Calculations on a (110) film of SrLaAgIn (about 8 Å thick, with Zn for the outermost In) with PBEsol yield an electronic DOS in a window of about ±0.2 eV centered on the Fermi energy of 0.906 states/eV per atom.